| Crystal | Case | Functional | Electron affinity [eV] |
|---|---|---|---|
| scandium(III) selenide | 2D slab, bilayer, parallel stacking, Se over Sc | LDA | 5.17 |